Calculated properties

## amorphous-phase InGaZnO4, Ga atom (with a share of the trapped electrons; neighbours O at 1.90, 1.95 and 2.03 Å; nearest metal Zn at 2.57 Å; 1.79 Å from the defect) at an O vacancy holding one H (charge -1; as H on metal; the missing O was bonded to 2 Ga and 1 Zn; nearest metals Zn at 1.6 Å, Ga at 1.8 Å, Ga at 1.9 Å, Zn at 3.2 Å and In at 3.3 Å)
r2SCAN results
remark: a learned potential made the glass; it may ionize in a larger cell; metals trap two of the electrons, and in HSE06 such forms are almost never as stable as charge +1
ns(defect) − ns(no defect) within the same atom's sphere: 0.18